First-principles data

With PBEsol on rescaled r2SCAN geometries, we obtain for a freestanding (10-10) thin film (t = 1.13 nm) of vanadium disilicide (P6222) (17-layer slab, Si-terminated on both sides, outermost Si–Si interlayer spacing 0.64 Å before relaxation, transport along [0001] at 300 K) (remark: not checked against measurements; functionals differ widely on its moments) a conductance per unit width in the ballistic limit of 5.03 G₀/nm, a G_ballistic/A of 0.344 ×10¹⁵ S/m², a per-area ballistic conductance ratio (G/A)/(G/A)_bulk of 0.787 and a conductivity normalised by its bulk value at the same constant τ of 0.332.
With PBEsol on rescaled r2SCAN geometries, we obtain for a freestanding (001) thin film (t = 0.71 nm) of Ru2Al3 (I4/mmm) (atomic layers: 5, termination: Al on Ru (both faces), unrelaxed first interlayer spacing: 1.26 Å, temperature: 300 K, current direction: [110]) (remark: not checked against measurements) a conductance per unit width in the ballistic limit of 4.24 G₀/nm, a G_ballistic/A of 0.460 ×10¹⁵ S/m², a per-area ballistic conductance ratio (G/A)/(G/A)_bulk of 0.889 and a conductivity normalised by its bulk value at the same constant τ of 1.18.
Calculations on a freestanding (001) thin film (t = 5.38 nm) of zirconium trialuminide (I4/mmm) (D0_23, 37-layer slab, both surfaces Al-terminated, cut 2.14 Å above the underlying Al/Zr layer, T = 300 K, transport along [010]) with PBEsol + non-self-consistent spin-orbit coupling on rescaled r2SCAN geometries (remark: not checked against measurements) yield a conductance per unit width in the ballistic limit of 30.2 G₀/nm, a G_ballistic/A of 0.437 ×10¹⁵ S/m², a per-area ballistic conductance ratio (G/A)/(G/A)_bulk of 0.989 and a conductivity normalised by its bulk value at the same constant τ of 0.931.
Calculations on a freestanding (110) thin film (t = 0.48 nm) of zirconium disilicide (Cmcm) (8-layer slab, Si-terminated on both sides, outermost Si–Si interlayer spacing 0.37 Å before relaxation, transport along [001] at 300 K) with PBEsol on rescaled r2SCAN geometries (remark: not checked against measurements; partly reconstructed from the ideal cut) yield a width-normalized ballistic conductance at ΔEF = -0.2 eV of 2.71 G₀/nm, a width-normalized ballistic conductance at ΔEF = -0.1 eV of 3.02 G₀/nm, a width-normalized ballistic conductance at ΔEF = +0.1 eV of 3.44 G₀/nm and a width-normalized ballistic conductance at ΔEF = +0.2 eV of 3.17 G₀/nm.
With r2SCAN, we obtain for a free-standing 5.01 nm thick (100) film of Ir (Fm-3m) (26 atomic layers, 300 K, current along [001]) (remark: not checked against measurements) a width-normalized ballistic conductance at ΔEF = -0.2 eV of 107 G₀/nm, a width-normalized ballistic conductance at ΔEF = -0.1 eV of 108 G₀/nm, a width-normalized ballistic conductance at ΔEF = +0.1 eV of 112 G₀/nm and a width-normalized ballistic conductance at ΔEF = +0.2 eV of 115 G₀/nm.
Calculations on a free-standing 1.1 nm thick (100) film of CuAl2 (I4/mcm) (11 atomic layers, both faces Al-terminated and cut 1.09 Å above the next Al layer, with 3.5 O atoms/nm² adsorbed in an ordered layer on the top face, 300 K, current along [010]) with RPBE on rescaled r2SCAN geometries (remark: not checked against measurements; partly reconstructed from the ideal cut) yield a conductance per unit width in the ballistic limit of 7.10 G₀/nm, a G_ballistic/A of 0.491 ×10¹⁵ S/m², a per-area ballistic conductance ratio (G/A)/(G/A)_bulk of 0.520, a conductivity normalised by its bulk value at the same constant τ of 0.352 and a G_bal/G_bal,clean along the same crystal direction of 0.557.
Calculations on a freestanding (001) thin film (t = 0.39 nm) of ditungsten nitride (I41/amd) (thickness 6 atomic layers, W-terminated on both sides and cleaved 0.14 Å above the next N plane, T = 300 K, transport along the less conducting of the in-plane <100> axes) with RPBE on rescaled r2SCAN geometries (remark: not checked against measurements) yield a conductance per unit width in the ballistic limit of 2.07 G₀/nm, a G_ballistic/A of 0.406 ×10¹⁵ S/m², a per-area ballistic conductance ratio (G/A)/(G/A)_bulk of 0.459 and a conductivity normalised by its bulk value at the same constant τ of 0.257.
Calculations on a freestanding (10-10) thin film (t = 1.78 nm) of ditantalum nitride (P-3m1) (20-layer slab, Ta-terminated on both sides, outermost Ta–Ta interlayer spacing 0.89 Å before relaxation, transport along [1-210] at 300 K) with PBEsol + non-self-consistent spin-orbit coupling on rescaled r2SCAN geometries (remark: not checked against measurements; functionals differ widely on its moments) yield a width-normalized ballistic conductance at ΔEF = -0.2 eV of 11.6 G₀/nm, a width-normalized ballistic conductance at ΔEF = -0.1 eV of 11.3 G₀/nm, a width-normalized ballistic conductance at ΔEF = +0.1 eV of 12.2 G₀/nm and a width-normalized ballistic conductance at ΔEF = +0.2 eV of 13.0 G₀/nm.
With PBEsol, we obtain for a freestanding (111) thin film (t = 0.68 nm) of platinum (Fm-3m) (3-atomic-layer slab, ordered H adsorption on the top side at a coverage of 7.5 × 10¹⁴ atoms/cm², conduction along [10-1] at 300 K) (remark: not checked against measurements) a conductance per unit width in the ballistic limit of 13.2 G₀/nm, a G_ballistic/A of 1.51 ×10¹⁵ S/m², a per-area ballistic conductance ratio (G/A)/(G/A)_bulk of 0.704, a conductivity normalised by its bulk value at the same constant τ of 0.543 and a G_bal/G_bal,clean along the same crystal direction of 0.787.
Calculations on a freestanding (100) thin film (t = 1.94 nm) of iridium monosilicide (Pnma) (atomic layers: 21, termination: Si on Ir (both faces), unrelaxed first interlayer spacing: 1.00 Å, temperature: 300 K, current direction: [001]) with RPBE on rescaled r2SCAN geometries (remark: not checked against measurements) yield a conductance per unit width in the ballistic limit of 9.35 G₀/nm, a G_ballistic/A of 0.370 ×10¹⁵ S/m², a per-area ballistic conductance ratio (G/A)/(G/A)_bulk of 1.14 and a conductivity normalised by its bulk value at the same constant τ of 1.11.
Calculations on a freestanding (110) thin film (t = 1.91 nm) of ScAl (Pm-3m) (8-layer slab at 300 K, current in the [001] direction) with r2SCAN (remark: not checked against measurements) yield a width-normalized ballistic conductance at ΔEF = -0.2 eV of 8.50 G₀/nm, a width-normalized ballistic conductance at ΔEF = -0.1 eV of 9.08 G₀/nm, a width-normalized ballistic conductance at ΔEF = +0.1 eV of 9.67 G₀/nm and a width-normalized ballistic conductance at ΔEF = +0.2 eV of 9.92 G₀/nm.
Calculations on a freestanding (010) thin film (t = 3 nm) of nickel monosilicide (Pnma) (18-atomic-layer slab, ordered H adsorption on the top side at a coverage of 3.5 × 10¹⁴ atoms/cm², conduction along [100] at 300 K) with RPBE on rescaled r2SCAN geometries (remark: not checked against measurements) yield a width-normalized ballistic conductance at ΔEF = -0.2 eV of 18.0 G₀/nm, a width-normalized ballistic conductance at ΔEF = -0.1 eV of 18.3 G₀/nm, a width-normalized ballistic conductance at ΔEF = +0.1 eV of 20.7 G₀/nm and a width-normalized ballistic conductance at ΔEF = +0.2 eV of 21.9 G₀/nm.
With r2SCAN, we obtain for a freestanding (0001) thin film (t = 1.34 nm) of rhenium (P63/mmc) (6-layer slab at 300 K, current in the [11-20] direction) (remark: not checked against measurements) a width-normalized ballistic conductance at ΔEF = -0.2 eV of 24.6 G₀/nm, a width-normalized ballistic conductance at ΔEF = -0.1 eV of 22.0 G₀/nm, a width-normalized ballistic conductance at ΔEF = +0.1 eV of 18.1 G₀/nm and a width-normalized ballistic conductance at ΔEF = +0.2 eV of 16.1 G₀/nm.
With PBEsol on rescaled r2SCAN geometries, we obtain for a freestanding (110) thin film (t = 0.21 nm) of purple plague (Fm-3m) (1 monolayer, 300 K, transport along [001]) (remark: not checked against measurements) a conductance per unit width in the ballistic limit of 3.64 G₀/nm, a G_ballistic/A of 1.33 ×10¹⁵ S/m², a per-area ballistic conductance ratio (G/A)/(G/A)_bulk of 1.79 and a conductivity normalised by its bulk value at the same constant τ of 1.29.
With RPBE on rescaled r2SCAN geometries, we obtain for a freestanding (112) thin film (t = 1.13 nm) of niobium arsenide (I41md) (10 atomic planes, asymmetric terminations, Nb-terminated upper surface with an ordered array of 3.2 H adatoms per nm², 300 K, current parallel to [11-1]) (remark: not checked against measurements; functionals differ widely on its moments; a lower magnetic state may have been missed) a conductance per unit width in the ballistic limit of 2.85 G₀/nm, a G_ballistic/A of 0.194 ×10¹⁵ S/m², a per-area ballistic conductance ratio (G/A)/(G/A)_bulk of 6.07, a conductivity normalised by its bulk value at the same constant τ of 3.18, a relative contribution of the majority spin channel to the total ballistic conductance of 58 % and a G_bal/G_bal,clean along the same crystal direction of 0.859.
With PBEsol + non-self-consistent spin-orbit coupling on rescaled r2SCAN geometries, we obtain for a freestanding (111) thin film (t = 2.99 nm) of hafnium nitride (Fm-3m) (23 atomic layers, Hf-terminated on both sides, T = 300 K, transport along [10-1]) (remark: not checked against measurements; a slightly lower magnetic state may exist) a width-normalized ballistic conductance at ΔEF = -0.2 eV of 24.0 G₀/nm, a width-normalized ballistic conductance at ΔEF = -0.1 eV of 24.9 G₀/nm, a width-normalized ballistic conductance at ΔEF = +0.1 eV of 25.5 G₀/nm and a width-normalized ballistic conductance at ΔEF = +0.2 eV of 27.0 G₀/nm.
With PBEsol + non-self-consistent spin-orbit coupling on rescaled r2SCAN geometries, we obtain for a free-standing 1.28 nm thick (001) film of RhSi (Pnma) (16 atomic layers, both faces Si-terminated and cut 0.93 Å above the next Rh layer, 300 K, current along [010]) (remark: not checked against measurements) a conductance per unit width in the ballistic limit of 8.38 G₀/nm, a G_ballistic/A of 0.511 ×10¹⁵ S/m², a per-area ballistic conductance ratio (G/A)/(G/A)_bulk of 1.36 and a conductivity normalised by its bulk value at the same constant τ of 1.24.
With PBEsol + non-self-consistent spin-orbit coupling on rescaled r2SCAN geometries, we obtain for a free-standing 1.11 nm thick (0001) film of MoP (P-6m2) (7 atomic layers, both faces Mo-terminated, with 5.5 Cl atoms/nm² adsorbed in an ordered layer on the top face, 300 K, current along [1-100]) (remark: not checked against measurements; the adsorbed atoms are so close that they probably repel and overlap) a conductance per unit width in the ballistic limit of 9.70 G₀/nm, a G_ballistic/A of 0.680 ×10¹⁵ S/m², a per-area ballistic conductance ratio (G/A)/(G/A)_bulk of 1.10, a conductivity normalised by its bulk value at the same constant τ of 0.498 and a G_bal/G_bal,clean along the same crystal direction of 0.992.
With RPBE on rescaled r2SCAN geometries, we obtain for a free-standing 1.09 nm thick (110) film of TaN (Fm-3m) (7 atomic layers, 300 K, current along [001]) (remark: not checked against measurements) a conductance per unit width in the ballistic limit of 11.0 G₀/nm, a G_ballistic/A of 0.775 ×10¹⁵ S/m², a per-area ballistic conductance ratio (G/A)/(G/A)_bulk of 0.533, a conductivity normalised by its bulk value at the same constant τ of 0.258 and a relative contribution of the majority spin channel to the total ballistic conductance of 49 %.
With RPBE on rescaled PBEsol geometries, we obtain for a freestanding (0001) thin film (t = 0.79 nm) of cobalt (P63/mmc) (4-atomic-layer slab, ordered F adsorption on the top side at a coverage of 9.6 × 10¹⁴ atoms/cm², conduction along [1-100] at 300 K) (remark: not checked against measurements; a lower magnetic state may have been missed) a conductance per unit width in the ballistic limit of 10.2 G₀/nm, a G_ballistic/A of 0.975 ×10¹⁵ S/m², a per-area ballistic conductance ratio (G/A)/(G/A)_bulk of 0.941, a conductivity normalised by its bulk value at the same constant τ of 0.972, a relative contribution of the majority spin channel to the total ballistic conductance of 46 % and a G_bal/G_bal,clean along the same crystal direction of 0.905.
With r2SCAN, we obtain for a freestanding (110) thin film (t = 1.21 nm) of rhodium (Fm-3m) (9-atomic-layer slab, ordered F adsorption on the top side at a coverage of 9.8 × 10¹⁴ atoms/cm², conduction along [1-10] at 300 K) (remark: not checked against measurements; magnetic here, unlike the bulk, perhaps spuriously; functionals differ widely on its moments) a conductance per unit width in the ballistic limit of 22.3 G₀/nm, a G_ballistic/A of 1.43 ×10¹⁵ S/m², a per-area ballistic conductance ratio (G/A)/(G/A)_bulk of 0.617, a conductivity normalised by its bulk value at the same constant τ of 0.446, a relative contribution of the majority spin channel to the total ballistic conductance of 54 % and a G_bal/G_bal,clean along the same crystal direction of 0.856.
Calculations on a free-standing 1.95 nm thick (100) film of OsAl (Pm-3m) (13 atomic layers, both faces Al-terminated, 300 K, current along [010]) with PBEsol + non-self-consistent spin-orbit coupling on rescaled r2SCAN geometries (remark: not checked against measurements) yield a width-normalized ballistic conductance at ΔEF = -0.2 eV of 26.8 G₀/nm, a width-normalized ballistic conductance at ΔEF = -0.1 eV of 26.0 G₀/nm, a width-normalized ballistic conductance at ΔEF = +0.1 eV of 22.4 G₀/nm and a width-normalized ballistic conductance at ΔEF = +0.2 eV of 20.3 G₀/nm.
Calculations on a freestanding (10-11) thin film (t = 0.78 nm) of niobium disilicide (P6222) (20-layer slab, Si-terminated on both sides, outermost Si–Si interlayer spacing 0.67 Å before relaxation, transport along [11-2-3] at 300 K) with PBEsol + non-self-consistent spin-orbit coupling on rescaled r2SCAN geometries (remark: not checked against measurements; partly reconstructed from the ideal cut) yield a width-normalized ballistic conductance at ΔEF = -0.2 eV of 2.46 G₀/nm, a width-normalized ballistic conductance at ΔEF = -0.1 eV of 1.52 G₀/nm, a width-normalized ballistic conductance at ΔEF = +0.1 eV of 2.28 G₀/nm and a width-normalized ballistic conductance at ΔEF = +0.2 eV of 2.70 G₀/nm.
With PBEsol + non-self-consistent spin-orbit coupling on rescaled r2SCAN geometries, we obtain for a freestanding (100) thin film (t = 1.22 nm) of PtAl (P213) (10 atomic planes, top and bottom Al/Pt-terminated and truncated 0.92 Å above the next Al/Pt plane, ordered N adatoms on the top face at a coverage of 4.2 nm⁻², 300 K, in-plane transport along the less conducting <100> axis) (remark: not checked against measurements) a width-normalized ballistic conductance at ΔEF = -0.2 eV of 3.34 G₀/nm, a width-normalized ballistic conductance at ΔEF = -0.1 eV of 3.19 G₀/nm, a width-normalized ballistic conductance at ΔEF = +0.1 eV of 3.23 G₀/nm and a width-normalized ballistic conductance at ΔEF = +0.2 eV of 3.69 G₀/nm.